1. a-Si3N4 with 4.3 NH2/nm² and 4.3 NH/nm², reaction Mo(CO)6 → Mo(CO)5* + CO at a full inhibitor layer of butanoic acid (bound by nPrCOOH + NH2* → C4H7O2* + NH3; 4.3 per nm²), slab cell with a surface area of 1.16 nm²: r2SCAN+rVV10 (remark: one patch of a glass that a learned potential made; the slab has a lower form) partial charge of the reacting N atom at the transition state from Bader analysis -1.92 e, partial charge of the reacting Mo atom at the transition state from Bader analysis 1.44 e, partial charge of the reacting C atom at the transition state from Bader analysis 1.19 e
2. bare Pt(111) surface, reaction [C6H7N]* + Ru(tmm)(CO)3 → [C6H7N]Ru(tmm)(CO)2* + CO (Ru(tmm)(CO)3 = tricarbonyl(trimethylenemethane)ruthenium) at a full inhibitor layer of aniline (bound by aniline → aniline*; 1.8 per nm²), slab cell with a surface area of 1.67 nm²: r2SCAN+rVV10 (remark: a spectator ligand has slipped on or left its metal; an unconfirmed saddle) partial charge of the reacting N atom at the transition state from Bader analysis -1.08 e, partial charge of the reacting Ru atom at the transition state from Bader analysis 0.89 e, partial charge of the reacting C atom at the transition state from Bader analysis 0.70 e
3. bare Ru(0001) surface, reaction Ru(EtCp)(NC4H4) → Ru(EtCp)* + NC4H4* (Ru(EtCp)(NC4H4) = (ethylcyclopentadienyl)(pyrrolyl)ruthenium) at a full inhibitor layer of bis(dimethylamino)dimethylsilane (bound by SiMe2(NMe2)2 → SiC6H17N2* + ½ H2; 1.9 per nm²), less one molecule per cell,, slab cell with a surface area of 1.57 nm²: r2SCAN+rVV10 (remark: an unconfirmed saddle) partial charge of the reacting N atom at the transition state from Bader analysis -1.21 e
4. clean GaN(10-10) surface, etch step (*Cl)2(*N)GaCl → the surface without it + GaCl3(g) (GaCl3 leaving; once the site has reacted with 3 Cl2), 0.99 nm² slab model: r2SCAN+rVV10 (remark: it's only for a move to another site; the saddle may be that of another motion; charges from the smooth valence density) net atomic charge of the reacting N in the TS from Bader analysis -1.01 e
5. OH-terminated amorphous SiO2 (4.1 OH nm⁻²), reaction [C7H18NO2Si]* + Ru(tmm)(CO)3 → [C7H18NO2Si]Ru(tmm)(CO)2* + CO (Ru(tmm)(CO)3 = tricarbonyl(trimethylenemethane)ruthenium) at a full inhibitor layer of (3-aminopropyl)triethoxysilane (bound by APTES + H* → SiC7H18NO2* + C2H6O; 1.4 per nm²), slab cell with a surface area of 1.45 nm²: r2SCAN+rVV10 (remark: an unconfirmed saddle; one patch of a glass that a learned potential made; other bonds change too; the slab has a lower form) partial charge of the reacting N atom at the transition state from Bader analysis -1.07 e, partial charge of the reacting Ru atom at the transition state from Bader analysis 0.89 e, partial charge of the reacting C atom at the transition state from Bader analysis 1.06 e
6. aminated monoclinic HfO2(001), with 3.8 bridging NH2 and 3.8 bridging OH per nm², reaction N-H* + HfCl4 → N-HfCl3* + HCl (first ligand exchange), 1.06 nm² cell: r2SCAN+rVV10 (remark: other bonds change too) QTAIM (Bader) charge of the reacting N atom at the transition state -1.53 e, QTAIM (Bader) charge of the reacting H atom at the transition state 0.37 e, QTAIM (Bader) charge of the reacting Hf atom at the transition state 2.50 e, QTAIM (Bader) charge of the reacting Cl atom at the transition state -0.41 e